Crystal & Symmetry & System & Functional & Remark & Result \\
\hline
Gd-doped polar orthorhombic Hf0.25Zr0.75O2 (Pca2₁) with Gd on 12.5% of cation sites and charge-compensating vacancies on 3.12% of O sites & - & unstressed, one Zr21Hf7Gd4O62 special quasi-random structure, single-domain, long axis labelled 1, positive 3 along the polarization relative to the fluorite parent phase & GGA-PBEsol & not checked against measurements; the polar phase is strongly distorted; a more distorted form of the stress-free polar phase is lower; linear only in small strains & piezoelectric tensor component e31 -1.03 C m⁻²; piezoelectric tensor component e32 -0.94 C m⁻²; piezoelectric tensor component e15 0.02 C m⁻²; piezoelectric tensor component e24 0.93 C m⁻² \\
amorphous In-Ga-Zn oxide (In:Ga:Zn = 1:2:1) & - & O atom (bonded to 2 In, 1 Ga and 1 Zn; 3.86 Å from the defect) at an O vacancy (charge +2; the missing O was bonded to 1 In and 2 Ga; nearest metals Ga at 2.0 Å, In at 2.4 Å, Ga at 2.6 Å, Zn at 2.6 Å and In at 3.2 Å) & LAK on r2SCAN geometries & such values missed their lab check; a learned potential made the glass; includes a lasting rearrangement of the glass & ¹⁷O quadrupole coupling C_Q (eQV_zz/h) -1.64 MHz \\
θ-Al2O3 & C2/m, No. 12 & point defect Vac_Al, charge +2, spin 3/2, on the Al site with 4 O at a mean 1.77 Å, about C1 symmetry, nucleus: Al with 6 O at 1.78 to 2.10 Å, part of the defect, 3.49 Å from the atom with the most spin & DD-PBE0 on HSE06 geometries & a lower, rearranged state exists; the state is in doubt; the ground state is unsure; the isotropic part lacks core polarization & ²⁷Al Fermi contact coupling A_iso -12.0 MHz; axial hyperfine coupling constant b of ²⁷Al with A∥ = a + 2b 0.51 MHz \\
the reaction Mo(NH2)F5* → Mo(HF)(NH)F4* on Mo/N-terminated β-Mo2N(001) & - & - & r2SCAN+rVV10//rev-vdW-DF2 & this method puts whole depositions too far uphill; may include the slab's own magnetism; a bond is so stretched that an adsorbate may be little more than its pieces & reaction energy at infinite separation of the adsorbed species 1.53 eV \\
interstitial Si in amorphous W2N & - & relaxed from the largest voids, site-averaged & RPBE on r2SCAN geometries & the same calculation in r2SCAN missed its lab check; a learned potential made the glass; the glass settled further at some sites; single hops understate the barrier to diffusion & min Em (single hop) 1.22 eV; formation energy of the saddle-point configuration of the lowest-barrier hop, with μ_Si = E(bulk Si) 1.58 eV \\
Ru(10-11) with adsorbed CCHC & - & - & optB88-vdW//rev-vdW-DF2 & the same calculation in rev-vdW-DF2 missed its lab check & ΔEf [CH4(g)/H2(g) reference] 3.08 eV \\
gas-phase electron-impact dissociative ionization WI5 + e⁻ → I⁺ + WI4 + 2e⁻ & - & - & B2GP-PLYP-D3(BJ)//ωB97X-D3(BJ) & not checked against measurements; includes a large, rough spin-orbit shift & 0 K thermochemical limit for the reaction 11.87 eV \\
adsorbate-free Cu(111) & - & O atom (bonded to H and C) of intact adsorbed acetic acid, adsorbate coverage of 1.14 per nm² & r2SCAN ΔSCF on r2SCAN+rVV10 geometries & not checked against measurements & O 1s core-electron binding energy shift (ΔCEBE) from the O with bonded neighbours H and C in AcOH vapour, once the pre-adsorption work function is added to the surface value -1.76 eV; initial-state part of the O 1s shift (relative to O bonded to H and C in gaseous AcOH, after adding the adsorbate-free surface's work function) 1.21 eV; final-state (screening) part of the O 1s shift (relative to O bonded to H and C in gaseous AcOH, after adding the adsorbate-free surface's work function) -2.97 eV \\